Calculated properties

Compound, Case, Theory, Remark, Precursor-state adsorption energy before reaction (negative = bound) [eV], "Reaction energy ΔE, separated reactants → product [eV]", "Energy of the product at the best site found, relative to the separated reactants [eV]"
α-cristobalite SiO2(101) with 4.9 single silanols per nm², "reaction O-SiH2(SiH3)* + O3 → O-SiH(SiH3)(OOOH)* (oxidant's insertion; following O-H* + Si3H8 → O-SiH2(SiH3)* + SiH4; the grafted Si is bonded to one O of the surface), 1.63 nm² cell", RPBE//r2SCAN+rVV10, not checked against measurements, 0.08, -2.79, -2.98